Computed values

PET-MAD-S 1.6 (machine-learned potential) gives CdHg$_{2}$S$_{5}$Zn$_{2}$ (space group Imm2) a bulk modulus of 62 GPa.
DFT (PBEsol) gives AlHfPd (space group F$\bar{4}$3m) (on the lattice of HfAuAl) a bulk modulus of 112 GPa.
PET-MAD-S 1.6 (machine-learned potential) gives Ge$_{3}$S$_{2}$Te (space group P$\bar{3}$m1) a bulk modulus of 59 GPa.
PET-OMAD-S (machine-learned potential) predicts that rock salt lead telluride (space group Fm$\bar{3}$m) has a bulk modulus of 40 GPa. When it is measured, the bulk modulus is 39 GPa (cubic, 298 K).
DFT (PBE) gives ordered Hg$_{0.5}$Zn$_{0.5}$Se (space group P3m1) a bulk modulus of 48 GPa.
rVV10 gives Co$_{3}$IrSi$_{4}$ (space group R3) a bulk modulus of 216 GPa.
PET-OMat-S (machine-learned potential) predicts that CoPt2Ni (space group Cm) has a bulk modulus of 186 GPa.
PET-MAD-S 1.6 (machine-learned potential) predicts that AsGaIn$_{3}$Sb$_{3}$ (space group Amm2) has a bulk modulus of 47 GPa.
PBE+D3(BJ) predicts that GaP (space group F-43m) (on the lattice of InP) has a bulk modulus of 25 GPa. When unstrained GaP (cubic, F-43m) is measured, the bulk modulus is 89 GPa.
DFT (PBEsol) gives Pb2HfTiO6 (space group P4mm) a bulk modulus of 130 GPa.
rev-vdW-DF2 predicts that SSeZr (space group P3m1) has a bulk modulus of 35 GPa.
SevenNet-l3i5 (machine-learned potential) gives TiHfCN (space group P4/mmm) a bulk modulus of 267 GPa.